Calculated properties

Within r²SCAN+rVV10, tetragonal SrBi2Cu2O4Te2 (#139) is found to have a real dielectric function ε1(633 nm) of 2.8 and an imaginary part of the dielectric constant at a wavelength of 633 nm of 1.5.
Within r2SCAN meta-GGA, tetragonal Ca5Cu2Sn (#140) is found to have a real dielectric function ε1(633 nm) of -6.6 and an imaginary part of the dielectric constant at a wavelength of 633 nm of 16.
rhombohedral CaPdAu2 (#166) was studied in r2SCAN meta-GGA, where its real dielectric function ε1(633 nm) equals -6.7 and its imaginary part of the dielectric constant at a wavelength of 633 nm equals 15.
cubic La6ScSe8 (#225) was studied in r²SCAN+rVV10, where its real dielectric function ε1(633 nm) equals 2.2 and its imaginary part of the dielectric constant at a wavelength of 633 nm equals 2.2.
Ir2Al5 (Cccm) was studied in r2SCAN meta-GGA, where its real dielectric function ε1(633 nm) equals 7.0 and its imaginary part of the dielectric constant at a wavelength of 633 nm equals 17.
orthorhombic Sc4BS3 (#65) was studied in r2SCAN meta-GGA, where its real dielectric function ε1(633 nm) equals 2.4 and its imaginary part of the dielectric constant at a wavelength of 633 nm equals 9.0.
Within r2SCAN meta-GGA, monoclinic LaRuGa (#12) is found to have a real dielectric function ε1(633 nm) of 4.1 and an imaginary part of the dielectric constant at a wavelength of 633 nm of 19.
Within r2SCAN meta-GGA, tetragonal Sc5SnSe4 (#87) is found to have a real dielectric function ε1(633 nm) of 5.1 and an imaginary part of the dielectric constant at a wavelength of 633 nm of 9.7.